Compound; Space group; System; Theory; Result
nickeline (NiAs); P63/mmc; on the lattice of MnAs; DFT (LDA); net magnetic moment μ 0.00 μ_B/atom
olivine-type FeLiAsO4; -; -; MACE-MPA-0 (machine-learned potential); atomic volume 11.8 Å3/atom